Simulation summary

Task: estimate the scalar-relativistic r2SCAN result for an isolated pair of neutral Ti and Xe atoms (lowest electronic state found, classical scattering by the repulsive part of the potential, by centre-of-mass energy) (remark: not checked against measurements).
Answer: cross section for momentum transfer at an energy of 100 eV 4.98 Å², cross section for momentum transfer at an energy of 300 eV 2.97 Å², cross section for momentum transfer at an energy of 1000 eV 1.49 Å² and cross section for momentum transfer at an energy of 3000 eV 0.762 Å²

Task: estimate the scalar-relativistic ωB97M-V result for an isolated pair of neutral C and Rb atoms (lowest electronic state found, classical scattering by the repulsive part of the potential, by centre-of-mass energy) (remark: not checked against measurements).
Answer: cross section for momentum transfer at an energy of 100 eV 2.59 Å², cross section for momentum transfer at an energy of 300 eV 1.45 Å², cross section for momentum transfer at an energy of 1000 eV 0.645 Å² and cross section for momentum transfer at an energy of 3000 eV 0.274 Å²

Q: What does scalar-relativistic r2SCAN give for a free pair of neutral iron and nickel atoms (CM-frame energies, classical scattering off the repulsive wall of the lowest electronic state found) (remark: not checked against measurements)?
A: The cross section for momentum transfer at an energy of 100 eV is 3.08 Å², the cross section for momentum transfer at an energy of 300 eV is 1.92 Å², the cross section for momentum transfer at an energy of 1000 eV is 1.05 Å² and the cross section for momentum transfer at an energy of 3000 eV is 0.558 Å².

Task: estimate the scalar-relativistic r2SCAN result for a free pair of neutral magnesium and iodine atoms (CM-frame energies, classical scattering off the repulsive wall of the lowest electronic state found) (remark: not checked against measurements).
Answer: cross section for momentum transfer at an energy of 100 eV 3.99 Å², cross section for momentum transfer at an energy of 300 eV 2.33 Å², cross section for momentum transfer at an energy of 1000 eV 1.18 Å² and cross section for momentum transfer at an energy of 3000 eV 0.550 Å²

Q: What does scalar-relativistic CCSD(T) give for an isolated pair of neutral Cd and Cs atoms (lowest electronic state found, classical scattering by the repulsive part of the potential, by centre-of-mass energy) (remark: not checked against measurements)?
A: The cross section for momentum transfer at an energy of 100 eV is 5.74 Å², the cross section for momentum transfer at an energy of 300 eV is 3.67 Å², the cross section for momentum transfer at an energy of 1000 eV is 2.10 Å² and the cross section for momentum transfer at an energy of 3000 eV is 1.12 Å².

Q: What does scalar-relativistic ωB97M-V give for an isolated pair of neutral Ge and Se atoms (lowest electronic state found, classical scattering by the repulsive part of the potential, by centre-of-mass energy) (remark: not checked against measurements)?
A: The cross section for momentum transfer at an energy of 100 eV is 3.90 Å², the cross section for momentum transfer at an energy of 300 eV is 2.44 Å², the cross section for momentum transfer at an energy of 1000 eV is 1.37 Å² and the cross section for momentum transfer at an energy of 3000 eV is 0.709 Å².

Q: What does scalar-relativistic r2SCAN give for a free pair of neutral carbon and magnesium atoms (CM-frame energies, classical scattering off the repulsive wall of the lowest electronic state found) (remark: not checked against measurements)?
A: The cross section for momentum transfer at an energy of 100 eV is 1.69 Å², the cross section for momentum transfer at an energy of 300 eV is 0.829 Å², the cross section for momentum transfer at an energy of 1000 eV is 0.338 Å² and the cross section for momentum transfer at an energy of 3000 eV is 0.116 Å².

Q: What does scalar-relativistic MP2 give for a free pair of neutral gallium and osmium atoms (CM-frame energies, classical scattering off the repulsive wall of the lowest electronic state found) (remark: not checked against measurements; less sure, as one determinant describes the pair poorly)?
A: The cross section for momentum transfer at an energy of 100 eV is 4.52 Å².

Task: estimate the scalar-relativistic MP2 result for a free pair of neutral sulfur and zirconium atoms (CM-frame energies, classical scattering off the repulsive wall of the lowest electronic state found) (remark: not checked against measurements; less sure, as one determinant describes the pair poorly).
Answer: cross section for momentum transfer at an energy of 100 eV 3.96 Å², cross section for momentum transfer at an energy of 300 eV 2.39 Å², cross section for momentum transfer at an energy of 1000 eV 1.16 Å² and cross section for momentum transfer at an energy of 3000 eV 0.556 Å²

Task: estimate the scalar-relativistic ωB97M-V result for a free pair of neutral helium and copper atoms (CM-frame energies, classical scattering off the repulsive wall of the lowest electronic state found) (remark: not checked against measurements).
Answer: cross section for momentum transfer at an energy of 100 eV 1.16 Å², cross section for momentum transfer at an energy of 300 eV 0.559 Å², cross section for momentum transfer at an energy of 1000 eV 0.225 Å² and cross section for momentum transfer at an energy of 3000 eV 0.0811 Å²

Task: estimate the scalar-relativistic r2SCAN result for a free pair of neutral neon and niobium atoms (CM-frame energies, classical scattering off the repulsive wall of the lowest electronic state found) (remark: not checked against measurements).
Answer: cross section for momentum transfer at an energy of 100 eV 3.11 Å², cross section for momentum transfer at an energy of 300 eV 1.77 Å², cross section for momentum transfer at an energy of 1000 eV 0.900 Å² and cross section for momentum transfer at an energy of 3000 eV 0.413 Å²

Task: estimate the scalar-relativistic r2SCAN result for an isolated pair of neutral Br and Sn atoms (lowest electronic state found, classical scattering by the repulsive part of the potential, by centre-of-mass energy) (remark: not checked against measurements).
Answer: cross section for momentum transfer at an energy of 100 eV 4.97 Å², cross section for momentum transfer at an energy of 300 eV 3.12 Å², cross section for momentum transfer at an energy of 1000 eV 1.75 Å² and cross section for momentum transfer at an energy of 3000 eV 0.912 Å²